* BiInS$_{2}$ (space group R$\bar{3}$m), (0001)-plane biaxial strain: +1.6%: r2SCAN+rVV10 density of states within about 0.2 eV of the Fermi energy 0.140 states/eV per atom
* Pt$_{2}$TiS$_{2}$Se$_{4}$ (space group P3m1): MS-PBEl density of states within about 0.2 eV of the Fermi energy 0.202 states/eV per atom
* Pb2TeSe (space group P4/mmm), on the lattice of Ba2TeSe: EV93 density of states within about 0.2 eV of the Fermi energy 0.424 states/eV per atom, mean Fermi speed 2.974 10⁵ m/s
* CoFe$_{6}$Mn (space group Pmm2): GGA-PBEsol density of states within about 0.2 eV of the Fermi energy 0.958 states/eV per atom, spin polarisation in the vicinity of the Fermi level 39.57 %, maximum local spin moment 2.413 Bohr magnetons
* D023 InPd$_{3}$, uniaxially strained by +1% along [001]: r2SCAN-L (remark: doubtful: the average over energy may be far from the value at the Fermi level itself, and can even change the other way) density of states within about 0.2 eV of the Fermi energy 0.361 states/eV per atom
* Si$_{2}$Se$_{3}$ (space group P$\bar{3}$1m): LDA+SOC density of states within about 0.2 eV of the Fermi energy 0.388 states/eV per atom
* CoNb$_{7}$ (space group Pm$\bar{3}$): DFT-LDA density of states within about 0.2 eV of the Fermi energy 1.213 states/eV per atom
* CuAuAgIn (space group Pmm2): SOGGA11 density of states within about 0.2 eV of the Fermi energy 0.322 states/eV per atom
* GaZn$_{2}$Rh (space group P2$_{1}$/m), (001)-plane biaxial strain: +1%: r2SCAN meta-GGA density of states within about 0.2 eV of the Fermi energy 0.359 states/eV per atom, energy difference ΔE with respect to the unstrained lattice 1.944 meV atom⁻¹, mean biaxial stress (tension positive) 2.307 GPa
* Al$_{5}$NbTi$_{2}$ (space group I4/mmm): HSEsol density of states within about 0.2 eV of the Fermi energy 0.403 states/eV per atom
* CrB-type NbB, (001)-plane biaxial strain: +1.5%: GGA-PBEsol density of states within about 0.2 eV of the Fermi energy 0.255 states/eV per atom, mean Fermi speed 5.734 10⁵ m/s, energy difference ΔE with respect to the unstrained lattice 8.773 meV atom⁻¹, mean biaxial stress (tension positive) 8.290 GPa
* Nb$_{3}$WC$_{2}$N$_{2}$ (space group P3m1): r2SCAN meta-GGA density of states within about 0.2 eV of the Fermi energy 0.249 states/eV per atom, shear modulus (VRH average) 207.4 GPa, E$_{VRH}$ 513.6 GPa, elastic modulus C$_{11}$ 591.9 GPa, elastic modulus C$_{12}$ 209.5 GPa, elastic modulus C$_{13}$ 131.6 GPa